When ordered In2Sc0.5Al0.5AsN2 (P3m1) is calculated with PBE+rVV10L (remark: doubtful: it includes the strain energy of another functional's geometry), the ΔE_mix vs. P3m1 In4ScAlN6 and P3m1 In4ScAlAs6 is 215.7 meV atom⁻¹.
We ran LAK on the (110) surface of YLuN2 (P4/mmm) (4.7 Å film) and found that its E_vac − E_CBM is 2.04 eV.